formula  space group  method  result
LaGa2Al  Ama2, orthorhombic  r2SCAN  plasma frequency 3.55 eV; rms Fermi velocity 5.81 ×10⁵ m/s; resistivity times mean free path 24.3 ×10⁻¹⁶ Ω m²; lowest plasma frequency 2.74 eV; highest plasma frequency 4.76 eV; resistivity times mean free path along best axis 14.1 ×10⁻¹⁶ Ω m²
Mg4Ga3  P63/m  r2SCAN  plasma frequency 5.91 eV; rms Fermi velocity 8.69 ×10⁵ m/s; resistivity times mean free path 13.2 ×10⁻¹⁶ Ω m²; lowest plasma frequency 5.79 eV; highest plasma frequency 6.13 eV; resistivity times mean free path along best axis 11.9 ×10⁻¹⁶ Ω m²
Cu4Au3Zn  Immm, orthorhombic  r2SCAN  plasma frequency 7.42 eV; rms Fermi velocity 10.7 ×10⁵ m/s; resistivity times mean free path 9.93 ×10⁻¹⁶ Ω m²; lowest plasma frequency 7.23 eV; highest plasma frequency 7.53 eV; resistivity times mean free path along best axis 9.91 ×10⁻¹⁶ Ω m²
TiRhIr2Al4  R-3m, rhombohedral  r2SCAN  plasma frequency 2.93 eV; rms Fermi velocity 3.40 ×10⁵ m/s; resistivity times mean free path 20.7 ×10⁻¹⁶ Ω m²; lowest plasma frequency 2.93 eV; highest plasma frequency 2.94 eV; resistivity times mean free path along best axis 19.2 ×10⁻¹⁶ Ω m²
BaAg2Al3  C2/m, monoclinic  r2SCAN  plasma frequency 3.93 eV; rms Fermi velocity 6.27 ×10⁵ m/s; resistivity times mean free path 22.6 ×10⁻¹⁶ Ω m²; lowest plasma frequency 2.30 eV; highest plasma frequency 5.34 eV; resistivity times mean free path along best axis 13.0 ×10⁻¹⁶ Ω m²
Au3InGaSn  P21/m, monoclinic  r2SCAN  plasma frequency 6.34 eV; rms Fermi velocity 10.1 ×10⁵ m/s; resistivity times mean free path 13.1 ×10⁻¹⁶ Ω m²; lowest plasma frequency 5.98 eV; highest plasma frequency 6.63 eV; resistivity times mean free path along best axis 12.0 ×10⁻¹⁶ Ω m²
ZnNi5Se8  F-43m, cubic  r2SCAN  plasma frequency 2.30 eV; rms Fermi velocity 2.91 ×10⁵ m/s; resistivity times mean free path 29.8 ×10⁻¹⁶ Ω m²; spin polarisation of current 86 %
Li3Cu4CrO8  C2/m, monoclinic  r2SCAN+U  plasma frequency 2.15 eV; rms Fermi velocity 2.75 ×10⁵ m/s; resistivity times mean free path 33.7 ×10⁻¹⁶ Ω m²; lowest plasma frequency 0.96 eV; highest plasma frequency 2.86 eV; resistivity times mean free path along best axis 20.9 ×10⁻¹⁶ Ω m²
ScZrRuAg  P4mm, tetragonal  r2SCAN  plasma frequency 4.41 eV; rms Fermi velocity 3.98 ×10⁵ m/s; resistivity times mean free path 11.0 ×10⁻¹⁶ Ω m²; lowest plasma frequency 4.32 eV; highest plasma frequency 4.57 eV; resistivity times mean free path along best axis 11.0 ×10⁻¹⁶ Ω m²
TiNiCu2  F-43m, cubic  r2SCAN  plasma frequency 4.85 eV; rms Fermi velocity 3.79 ×10⁵ m/s; resistivity times mean free path 8.21 ×10⁻¹⁶ Ω m²
Ca2Ag3Al5  P-4m2  r2SCAN  plasma frequency 5.10 eV; rms Fermi velocity 6.99 ×10⁵ m/s; resistivity times mean free path 14.6 ×10⁻¹⁶ Ω m²; lowest plasma frequency 3.92 eV; highest plasma frequency 5.60 eV; resistivity times mean free path along best axis 12.8 ×10⁻¹⁶ Ω m²
Y2CuAg  Fm-3m  r2SCAN  plasma frequency 4.98 eV; rms Fermi velocity 6.26 ×10⁵ m/s; resistivity times mean free path 12.7 ×10⁻¹⁶ Ω m²
Sr2CrPt3As4  P-4m2, tetragonal  r2SCAN  plasma frequency 2.64 eV; rms Fermi velocity 4.44 ×10⁵ m/s; resistivity times mean free path 34.5 ×10⁻¹⁶ Ω m²; lowest plasma frequency 1.91 eV; highest plasma frequency 2.94 eV; resistivity times mean free path along best axis 27.9 ×10⁻¹⁶ Ω m²
Sr2AgIn2  C2/m  r2SCAN  plasma frequency 2.63 eV; rms Fermi velocity 3.86 ×10⁵ m/s; resistivity times mean free path 29.7 ×10⁻¹⁶ Ω m²; lowest plasma frequency 1.84 eV; highest plasma frequency 3.45 eV; resistivity times mean free path along best axis 18.4 ×10⁻¹⁶ Ω m²
Ca3Pd2Ag2  Cmmm, orthorhombic  r2SCAN  plasma frequency 4.99 eV; rms Fermi velocity 7.27 ×10⁵ m/s; resistivity times mean free path 15.6 ×10⁻¹⁶ Ω m²; lowest plasma frequency 4.40 eV; highest plasma frequency 5.93 eV; resistivity times mean free path along best axis 11.0 ×10⁻¹⁶ Ω m²
ZrMnAs  P-62m  r2SCAN  plasma frequency 2.18 eV; rms Fermi velocity 2.49 ×10⁵ m/s; resistivity times mean free path 28.0 ×10⁻¹⁶ Ω m²; lowest plasma frequency 2.10 eV; highest plasma frequency 2.22 eV; resistivity times mean free path along best axis 27.5 ×10⁻¹⁶ Ω m²